When CuCo2Fe3(PO4)6 (R3) is calculated with r2SCAN+U shifted to the HSE06 gap, the theoretical offset of the absorption onset above the band gap is 0.15 eV, the direct absorption onset at α = 10 μm⁻¹ is 1.88 eV, the α_dir(589 nm) is 9.4 per μm and the ideal solar cell efficiency η (thickness L = 0.5 μm, direct absorption) is 24.6 %.
When Ta6RhPt (Pm-3) is calculated with DFT (r2SCAN), the ratio of absorption cross-section to particle volume for a small sphere suspended in water at wavelengths of 400 to 700 nm is 9.1 μm²/μm³ and the ratio of absorption cross-section to particle volume for a small sphere suspended in water at wavelengths of 700 to 1350 nm is 3.1 μm²/μm³.
We ran DFT (r2SCAN) on La3Ir7Ga2 (R-3m) and found that its imaginary part of the dielectric constant due to interband transitions at 3 eV is 14 and its imaginary part of the dielectric constant due to interband transitions at 5 eV is 8.7.
We ran r2SCAN + spin-orbit coupling on SrPbBr4 (P2/m) and found that its spin splitting ΔEVB is 0.00 meV, its linear spin-splitting coefficient for holes is 0.00 eV Å, its conduction-band spin splitting Δc is 0.00 meV and its spin-splitting parameter α of the conduction band is 0.00 eV Å.
We ran r2SCAN+rVV10 on MoSbOF9 (P21/c) and found that its volumetric mass density is 3.96 g/cm^3.
When Hf2RhIr (Pmmn) is calculated with DFT (r2SCAN), the Drude plasma frequency is 4.69 eV, the square root of the mean-square Fermi velocity is 4.69 ×10⁵ m/s, the figure of merit ρ0λ is 11.1 ×10⁻¹⁶ Ω m², the minimum unscreened plasma frequency is 3.90 eV, the maximum plasma frequency is 5.09 eV and the resistivity × MFP along the best axis is 9.72 ×10⁻¹⁶ Ω m².
We ran hybrid DFT (HSE06) on K2SrNi(NO2)6 (Fm-3) and found that its max. abs. magnetic moment per Ni atom (within atomic spheres) is 1.63 μB.
When Fe11Ga13O32 (P-1) is calculated with r2SCAN+U, the electron effective mass is 5.20 m_0.